Relaxed structures from a DFT study of the Ga vacancy at the P core of the Lomer edge dislocation in GaP (F-43m)

They can include metastable forms and reference structures, such as a clean host or a free molecule. Learned potentials proposed many of the starting structures, and made any amorphous part.

The defect in the dipole's cell (Ga279P280, charge +1), relaxed in r2SCAN:
559
Lattice="19.1433 -19.3605 -1.9294 19.1434 19.3605 1.9258 0 0 15.4207" pbc="T T T"
Ga 19.172 -17.301 -0.002
P 17.36 -15.869 -0.002
P 21.184 -15.918 -0.003
Ga 19.655 -11.768 -0.004
Ga 23.491 -11.801 -0.005
Ga 15.906 -11.67 -0.001
Ga 12.127 -11.524 -0.002
P 21.591 -10.382 -0.006
P 25.489 -10.45 -0.007
P 10.186 -10.28 -0.003
P 14.06 -10.28 0
P 17.817 -10.334 -0.003
Ga 8.295 -6.415 0.001
Ga 12.112 -6.424 0
Ga 15.868 -6.314 -0.001
Ga 19.597 -6.207 -0.005
Ga 23.449 -6.196 -0.008
Ga 27.378 -6.119 -0.008
Ga 31.328 -6.125 -0.006
P 10.206 -5.163 0.002
P 6.46 -5.026 0.002
P 13.949 -5.033 0
P 17.654 -4.84 -0.004
P 21.475 -4.806 -0.005
P 25.357 -4.756 -0.01
P 33.355 -4.773 -0.006
P 29.354 -4.648 -0.007
Ga 8.999 -1.19 0.001
Ga 11.421 -1.191 0.001
Ga 5.331 -0.792 0.001
Ga 15.093 -0.792 -0.002
Ga 1.482 -0.716 0.001
Ga 18.956 -0.702 -0.003
Ga 35.897 -0.676 -0.002
Ga 22.865 -0.59 0.026
Ga 31.978 -0.603 0.004
Ga 26.747 -0.549 0.009
Ga 24.532 2.624 1.753
P 18.803 -18.648 1.927
Ga 21.398 -14.551 1.924
Ga 17.584 -14.508 1.926
P 23.405 -13.198 1.923
P 19.541 -13.138 1.924
P 15.833 -12.995 1.928
Ga 10.193 -8.979 1.922
Ga 14.058 -8.98 1.926
Ga 17.824 -8.992 1.924
Ga 21.597 -8.991 1.921
Ga 25.482 -9.018 1.921
Ga 29.349 -9.03 1.921
P 8.27 -7.708 1.93
P 12.129 -7.721 1.926
P 15.937 -7.634 1.925
P 19.69 -7.581 1.922
P 23.53 -7.602 1.919
P 27.417 -7.555 1.92
Ga 10.209 -3.883 1.93
Ga 6.581 -3.718 1.93
Ga 13.836 -3.722 1.928
Ga 17.466 -3.48 1.923
Ga 21.294 -3.424 1.92
Ga 25.221 -3.361 1.916
Ga 33.502 -3.386 1.924
Ga 29.359 -3.223 1.921
P 8.454 -2.43 1.929
P 11.965 -2.432 1.929
P 4.923 -2.13 1.929
P 15.495 -2.133 1.925
P 19.286 -2.057 1.92
P 23.16 -1.999 1.914
P 35.573 -2.036 1.925
P 27.147 -1.915 1.916
P 31.572 -1.94 1.926
Ga 7.862 1.832 1.927
Ga 12.565 1.829 1.926
Ga 3.888 2.014 1.928
Ga 16.552 2.015 1.923
Ga 20.457 2.082 1.915
Ga 34.529 2.113 1.925
P 27.669 2.396 1.945
Ga 31.032 2.551 1.931
P 10.209 2.986 1.925
P 5.99 3.332 1.926
P 14.436 3.329 1.924
P 18.406 3.444 1.921
P 22.252 3.548 1.908
P 32.942 3.78 1.928
P 29.204 3.931 1.933
Ga 8.265 7.42 1.924
Ga 12.141 7.417 1.924
Ga 16.056 7.556 1.923
Ga 19.884 7.596 1.919
Ga 23.628 7.707 1.891
Ga 27.39 7.833 1.888
P 10.204 8.887 1.923
P 14.06 8.907 1.924
P 17.953 8.978 1.924
P 21.72 9.032 1.925
P 25.473 9.094 1.929
Ga 23.688 13.049 1.927
Ga 16.116 13.148 1.924
Ga 19.97 13.137 1.926
P 18.095 14.531 1.926
P 21.904 14.518 1.927
P 24.725 0.981 3.704
Ga 12.122 -11.552 3.835
P 21.592 -10.382 3.849
P 25.49 -10.449 3.849
P 10.194 -10.283 3.845
P 14.053 -10.292 3.842
Ga 19.597 -6.207 3.848
Ga 23.451 -6.196 3.846
Ga 27.377 -6.119 3.847
Ga 31.329 -6.125 3.849
P 17.653 -4.841 3.849
P 21.475 -4.807 3.842
P 25.357 -4.755 3.844
P 29.355 -4.649 3.847
Ga 18.959 -0.702 3.843
Ga 31.987 -0.605 3.849
Ga 22.892 -0.546 3.776
Ga 26.732 -0.532 3.809
P 20.785 0.737 3.839
P 28.335 1.27 3.77
Ga 18.15 4.807 3.846
Ga 21.929 4.854 3.836
Ga 29.306 5.281 3.849
P 23.657 6.396 3.838
P 27.41 6.542 3.816
P 31.236 6.509 3.821
Ga 19.183 -17.301 3.855
P 17.377 -15.867 3.855
P 21.191 -15.918 3.853
Ga 19.657 -11.768 3.852
Ga 23.492 -11.8 3.85
Ga 15.909 -11.67 3.856
P 17.819 -10.334 3.852
Ga 8.296 -6.419 3.859
Ga 12.113 -6.427 3.856
Ga 15.868 -6.316 3.853
P 10.207 -5.166 3.857
P 6.462 -5.029 3.858
P 13.949 -5.035 3.855
P 33.356 -4.774 3.854
Ga 9 -1.192 3.858
Ga 11.422 -1.194 3.857
Ga 5.332 -0.793 3.857
Ga 15.094 -0.794 3.853
Ga 1.484 -0.717 3.856
Ga 35.901 -0.676 3.853
P 7.431 0.514 3.856
P 12.992 0.512 3.854
P 3.528 0.666 3.856
P 16.901 0.666 3.851
P 34.075 0.781 3.855
P 30.555 1.279 3.867
Ga 10.205 4.452 3.852
Ga 6.151 4.717 3.853
Ga 14.259 4.713 3.85
Ga 33.047 5.089 3.863
P 8.246 5.974 3.852
P 12.164 5.971 3.851
P 16.145 6.16 3.85
P 19.993 6.233 3.85
Ga 14.073 10.336 3.852
Ga 17.957 10.363 3.853
Ga 21.731 10.367 3.853
Ga 25.488 10.393 3.851
P 16.028 11.749 3.854
P 23.61 11.732 3.856
P 12.141 11.801 3.851
P 19.866 11.77 3.855
Ga 18.287 15.903 3.855
Ga 22.101 15.874 3.855
P 20.283 17.294 3.855
Ga 25.585 5.213 3.994
Ga 21.31 -3.4 5.747
P 23.175 -1.952 5.72
P 27.157 -1.88 5.744
Ga 24.158 2.112 5.736
Ga 27.717 2.569 5.739
P 18.797 -18.647 5.782
Ga 17.593 -14.505 5.783
Ga 21.402 -14.549 5.781
P 23.409 -13.196 5.779
P 19.549 -13.135 5.781
P 15.843 -12.993 5.786
Ga 10.197 -8.989 5.787
Ga 14.055 -8.991 5.775
Ga 17.825 -8.991 5.779
Ga 21.599 -8.989 5.776
Ga 25.483 -9.017 5.776
Ga 29.349 -9.029 5.776
P 8.274 -7.717 5.785
P 12.129 -7.727 5.781
P 15.934 -7.64 5.776
P 19.691 -7.58 5.775
P 23.53 -7.6 5.774
P 27.417 -7.553 5.775
Ga 10.21 -3.888 5.787
Ga 6.582 -3.722 5.788
Ga 13.834 -3.73 5.786
Ga 17.467 -3.482 5.776
Ga 33.498 -3.378 5.782
Ga 25.225 -3.336 5.756
Ga 29.361 -3.209 5.765
P 8.455 -2.434 5.785
P 11.965 -2.435 5.785
P 4.925 -2.132 5.785
P 15.493 -2.137 5.781
P 19.286 -2.054 5.77
P 35.572 -2.034 5.781
P 31.57 -1.928 5.779
Ga 7.862 1.832 5.782
Ga 12.555 1.83 5.781
Ga 3.893 2.014 5.783
Ga 16.526 2.012 5.778
Ga 20.386 2.068 5.773
Ga 34.549 2.116 5.785
Ga 31.03 2.57 5.806
P 10.207 2.986 5.78
P 5.993 3.333 5.782
P 14.423 3.33 5.779
P 18.37 3.443 5.776
P 22.191 3.504 5.766
P 25.759 3.75 5.771
P 32.964 3.77 5.79
P 29.364 4.1 5.798
Ga 8.267 7.42 5.779
Ga 12.144 7.417 5.779
Ga 16.061 7.554 5.779
Ga 19.89 7.59 5.782
Ga 23.641 7.703 5.805
Ga 27.398 7.832 5.788
P 10.206 8.887 5.779
P 14.064 8.906 5.779
P 17.959 8.974 5.781
P 21.727 9.025 5.782
P 25.48 9.09 5.777
Ga 23.69 13.047 5.785
Ga 16.117 13.148 5.783
Ga 19.971 13.136 5.784
P 18.096 14.531 5.784
P 21.906 14.516 5.784
Ga 19.179 -17.301 7.709
P 17.373 -15.867 7.709
P 21.189 -15.918 7.708
Ga 19.661 -11.765 7.708
Ga 23.494 -11.798 7.706
Ga 15.916 -11.666 7.713
Ga 12.144 -11.519 7.719
P 21.596 -10.377 7.706
P 25.492 -10.446 7.705
P 10.201 -10.276 7.722
P 14.073 -10.272 7.714
P 17.825 -10.329 7.71
Ga 8.299 -6.43 7.719
Ga 12.105 -6.446 7.722
Ga 15.863 -6.325 7.709
Ga 19.601 -6.199 7.695
Ga 23.451 -6.186 7.695
Ga 27.377 -6.111 7.698
Ga 31.325 -6.12 7.702
P 10.207 -5.172 7.714
P 6.465 -5.036 7.715
P 13.941 -5.047 7.714
P 17.648 -4.845 7.703
P 21.479 -4.79 7.681
P 33.354 -4.77 7.708
P 25.358 -4.741 7.688
P 29.352 -4.639 7.697
Ga 8.998 -1.192 7.711
Ga 11.419 -1.193 7.711
Ga 5.33 -0.792 7.711
Ga 15.086 -0.795 7.707
Ga 1.479 -0.715 7.711
Ga 18.941 -0.709 7.702
Ga 22.829 -0.654 7.688
Ga 35.886 -0.672 7.708
Ga 26.771 -0.571 7.693
Ga 31.94 -0.579 7.707
P 7.429 0.514 7.71
P 12.987 0.513 7.708
P 3.526 0.666 7.711
P 16.89 0.665 7.705
P 20.767 0.72 7.698
P 24.657 0.804 7.678
P 34.057 0.785 7.709
P 28.231 1.292 7.687
P 30.472 1.285 7.714
Ga 10.206 4.453 7.708
Ga 6.153 4.717 7.709
Ga 14.259 4.713 7.707
Ga 18.154 4.807 7.706
Ga 21.963 4.85 7.703
Ga 25.658 5.093 7.735
Ga 33.055 5.091 7.719
Ga 29.352 5.359 7.727
P 8.247 5.975 7.708
P 12.165 5.972 7.707
P 16.148 6.159 7.707
P 20.009 6.22 7.706
P 23.719 6.356 7.712
P 27.418 6.558 7.718
P 31.284 6.558 7.711
Ga 14.074 10.336 7.707
Ga 17.96 10.36 7.71
Ga 21.736 10.36 7.717
Ga 25.493 10.383 7.716
P 16.03 11.747 7.71
P 23.616 11.725 7.711
P 12.141 11.802 7.706
P 19.871 11.765 7.711
Ga 18.287 15.904 7.711
Ga 22.102 15.872 7.713
P 20.284 17.293 7.71
P 18.796 -18.648 9.636
Ga 17.591 -14.505 9.636
Ga 21.401 -14.55 9.635
P 23.408 -13.196 9.633
P 19.547 -13.135 9.635
P 15.84 -12.995 9.638
Ga 17.828 -8.984 9.636
Ga 21.6 -8.982 9.632
Ga 25.482 -9.011 9.631
Ga 29.348 -9.025 9.631
P 8.273 -7.722 9.649
P 15.933 -7.639 9.643
P 19.695 -7.568 9.63
P 23.532 -7.589 9.629
P 27.416 -7.546 9.629
Ga 10.207 -3.886 9.639
Ga 6.58 -3.72 9.639
Ga 13.833 -3.727 9.636
Ga 17.46 -3.484 9.631
Ga 21.285 -3.438 9.624
Ga 25.22 -3.359 9.625
Ga 33.49 -3.372 9.635
Ga 29.358 -3.216 9.629
P 8.453 -2.432 9.638
P 11.963 -2.434 9.638
P 4.923 -2.131 9.638
P 15.49 -2.135 9.633
P 19.279 -2.061 9.629
P 23.144 -2.016 9.62
P 35.567 -2.033 9.635
P 27.154 -1.916 9.623
P 31.56 -1.924 9.635
Ga 7.861 1.832 9.637
Ga 12.552 1.83 9.635
Ga 3.892 2.014 9.638
Ga 16.522 2.011 9.633
Ga 20.38 2.061 9.629
Ga 24.161 2.123 9.612
Ga 34.539 2.118 9.636
Ga 27.693 2.57 9.644
Ga 31.003 2.565 9.644
P 10.206 2.986 9.636
P 5.992 3.332 9.636
P 14.42 3.33 9.634
P 18.367 3.44 9.633
P 22.184 3.495 9.63
P 32.946 3.763 9.64
P 29.348 4.106 9.646
Ga 8.267 7.421 9.635
Ga 12.144 7.418 9.635
Ga 16.062 7.555 9.635
Ga 19.898 7.585 9.636
Ga 23.65 7.679 9.65
P 10.206 8.889 9.634
P 14.064 8.906 9.635
P 17.964 8.97 9.636
P 21.74 9.014 9.641
P 25.48 9.087 9.644
Ga 23.694 13.038 9.644
Ga 19.974 13.133 9.641
Ga 16.115 13.151 9.637
P 18.098 14.529 9.638
P 21.909 14.511 9.639
Ga 10.183 -9.015 9.675
Ga 14.053 -8.99 9.654
P 12.117 -7.741 9.656
P 25.752 3.766 9.664
Ga 27.405 7.839 9.659
P 24.655 0.79 11.533
Ga 19.18 -17.301 11.563
P 17.374 -15.868 11.563
P 21.189 -15.918 11.562
Ga 19.654 -11.766 11.562
Ga 23.491 -11.798 11.56
Ga 15.904 -11.669 11.565
Ga 12.109 -11.553 11.6
P 21.591 -10.378 11.559
P 25.489 -10.446 11.558
P 14.044 -10.296 11.583
P 17.816 -10.331 11.562
Ga 8.295 -6.419 11.57
Ga 12.113 -6.425 11.569
Ga 15.869 -6.313 11.566
Ga 19.6 -6.202 11.564
Ga 23.452 -6.188 11.561
Ga 27.378 -6.112 11.56
Ga 31.325 -6.12 11.56
P 10.206 -5.165 11.568
P 6.461 -5.028 11.568
P 13.949 -5.034 11.566
P 17.654 -4.838 11.563
P 21.477 -4.797 11.566
P 33.353 -4.77 11.56
P 25.359 -4.743 11.563
P 29.353 -4.641 11.561
Ga 8.997 -1.192 11.565
Ga 11.418 -1.193 11.565
Ga 5.33 -0.792 11.565
Ga 15.085 -0.795 11.561
Ga 1.478 -0.716 11.565
Ga 18.94 -0.71 11.558
Ga 22.825 -0.659 11.553
Ga 35.884 -0.672 11.562
Ga 26.774 -0.571 11.551
Ga 31.937 -0.577 11.565
P 7.428 0.514 11.565
P 12.986 0.513 11.563
P 3.525 0.666 11.565
P 16.889 0.664 11.56
P 20.765 0.718 11.557
P 34.055 0.784 11.562
P 28.226 1.295 11.6
P 30.467 1.285 11.572
Ga 10.205 4.453 11.563
Ga 6.153 4.717 11.564
Ga 14.258 4.713 11.562
Ga 18.154 4.807 11.561
Ga 21.965 4.847 11.567
Ga 25.652 5.076 11.623
Ga 33.05 5.091 11.562
Ga 29.344 5.355 11.572
P 8.246 5.975 11.562
P 12.164 5.972 11.562
P 16.146 6.159 11.562
P 20.009 6.219 11.561
P 23.72 6.352 11.577
P 27.408 6.549 11.589
P 31.278 6.555 11.574
Ga 14.072 10.339 11.562
Ga 17.959 10.363 11.561
Ga 21.741 10.35 11.574
Ga 25.495 10.372 11.58
P 16.029 11.749 11.562
P 23.618 11.719 11.572
P 12.139 11.806 11.561
P 19.875 11.761 11.567
Ga 18.283 15.907 11.564
Ga 22.1 15.874 11.565
P 20.281 17.294 11.564
P 18.801 -18.648 13.491
Ga 21.395 -14.55 13.49
Ga 17.578 -14.507 13.49
P 23.403 -13.197 13.488
P 19.537 -13.137 13.489
P 15.824 -12.996 13.493
Ga 10.195 -8.98 13.495
Ga 14.058 -8.979 13.495
Ga 17.824 -8.991 13.491
Ga 21.597 -8.989 13.487
Ga 25.481 -9.016 13.486
Ga 29.348 -9.028 13.487
P 8.27 -7.71 13.497
P 12.129 -7.72 13.495
P 15.937 -7.634 13.493
P 19.69 -7.579 13.489
P 23.529 -7.6 13.485
P 27.416 -7.553 13.485
Ga 10.208 -3.883 13.494
Ga 6.58 -3.717 13.495
Ga 13.836 -3.721 13.493
Ga 17.467 -3.479 13.491
Ga 21.302 -3.415 13.499
Ga 33.496 -3.377 13.488
Ga 25.226 -3.342 13.495
Ga 29.362 -3.212 13.492
P 8.453 -2.429 13.494
P 11.964 -2.431 13.494
P 4.922 -2.13 13.494
P 15.495 -2.131 13.491
P 19.286 -2.054 13.49
P 23.165 -1.977 13.509
P 35.57 -2.033 13.49
P 27.165 -1.889 13.498
P 31.568 -1.928 13.492
Ga 7.862 1.832 13.492
Ga 12.554 1.83 13.49
Ga 3.892 2.013 13.492
Ga 16.526 2.012 13.488
Ga 20.39 2.071 13.482
Ga 24.186 2.116 13.454
Ga 34.544 2.116 13.487
Ga 27.679 2.586 13.541
Ga 31.018 2.573 13.483
P 10.206 2.986 13.491
P 5.992 3.332 13.491
P 14.422 3.33 13.49
P 18.369 3.441 13.488
P 22.194 3.5 13.496
P 32.956 3.767 13.489
P 29.352 4.098 13.5
Ga 8.265 7.422 13.489
Ga 12.142 7.418 13.489
Ga 16.059 7.556 13.489
Ga 19.889 7.595 13.482
Ga 23.656 7.663 13.513
P 10.204 8.889 13.488
P 14.061 8.907 13.489
P 17.957 8.976 13.487
P 21.743 9.005 13.501
P 29.297 9.031 13.535
P 25.479 9.074 13.512
Ga 23.689 13.047 13.493
Ga 19.969 13.137 13.49
Ga 16.114 13.151 13.489
P 18.094 14.532 13.49
P 21.904 14.516 13.492
P 25.741 3.781 13.594
Ga 27.354 7.747 13.574
P 7.429 0.515 15.42
P 12.992 0.513 15.418
P 3.526 0.666 15.421
P 16.9 0.667 15.416
P 20.783 0.731 15.413
P 34.07 0.781 15.416
P 24.709 0.885 15.438
P 30.539 1.28 15.421
Ga 10.204 4.453 15.418
Ga 6.149 4.717 15.418
Ga 14.256 4.713 15.418
Ga 18.145 4.807 15.416
Ga 21.928 4.89 15.418
Ga 33.033 5.089 15.414
Ga 29.256 5.304 15.443
P 8.244 5.975 15.417
P 12.162 5.972 15.417
P 16.14 6.16 15.417
P 19.979 6.238 15.409
P 23.726 6.33 15.44
Ga 14.072 10.337 15.417
Ga 17.956 10.363 15.415
Ga 21.729 10.365 15.414
Ga 25.486 10.391 15.423
P 16.027 11.749 15.417
P 23.608 11.731 15.421
P 12.139 11.803 15.416
P 19.865 11.77 15.417
Ga 18.285 15.905 15.418
Ga 22.1 15.875 15.419
P 20.281 17.295 15.419
P 28.316 1.284 15.52
P 27.261 6.393 15.507
P 31.214 6.499 15.459
Ga 25.493 4.804 15.759
